Computed values

In2AsSb [P4/nmm]; r2SCAN+D3(BJ)-ATM; density of states within about 0.4 eV of the Fermi level: 0.355 states/eV per atom
tetragonal AgLa5Sn2 [I4/mmm], point defect Zn_{Ag}, 1/4 substitution; OFR2; density of states within about 0.4 eV of the Fermi level: 1.089 states/eV per atom
hexagonal BaCu2Pt3 [P6/mmm], neutral point defect Cu_{Pt}, cell size N_atoms = 36; vdW-DF2; density of states within about 0.4 eV of the Fermi level: 0.443 states/eV per atom
rhombohedral N4Sc5 [R-3m], point defect P_{N} (site 1 of 2), dopant: P, 25%; GGA-PBEsol; density of states within about 0.4 eV of the Fermi level: 0.368 states/eV per atom
tetragonal PdRh3Y4 [P4/mmm]; r2SCAN+SOC; density of states within about 0.4 eV of the Fermi level: 0.491 states/eV per atom
monoclinic C5Nb6, point defect Na_{Nb} (site 1 of 2), 1/18 substitution; HSE; density of states within about 0.4 eV of the Fermi level: 0.233 states/eV per atom
orthorhombic Ca3Zn [Cmcm], neutral point defect V_{Ca} (6-fold site), cell size N_atoms = 24; r²SCAN; density of states within about 0.4 eV of the Fermi level: 0.973 states/eV per atom
tetragonal Hf4O5 [I4/m]; mBEEF; density of states within about 0.4 eV of the Fermi level: 0.306 states/eV per atom
monoclinic ordered Hf0.2Zr0.8C [C2/m], neutral point defect V_{C} (site 1 of 3), cell size N_atoms = 30; r²SCAN; density of states within about 0.4 eV of the Fermi level: 0.145 states/eV per atom
orthorhombic Ag2Ba5Sn [Fmmm]; HSE; density of states within about 0.4 eV of the Fermi level: 0.764 states/eV per atom
orthorhombic AlMo5PtRu [Pmm2]; SCAN+rVV10; density of states within about 0.4 eV of the Fermi level: 0.567 states/eV per atom
orthorhombic AuY2Zn7 [C222]; SG4; density of states within about 0.4 eV of the Fermi level: 0.527 states/eV per atom